Simulation summary

compound	space group	system	functional	result
Be2PN3	Cmc21	-0.75% uniaxial strain along [001]	HSE06+BSE	refractive index at 589 nm with excitons 2.180
Sc8Si3C3	C2	-	SG4	volume 16.5 Å³ per atom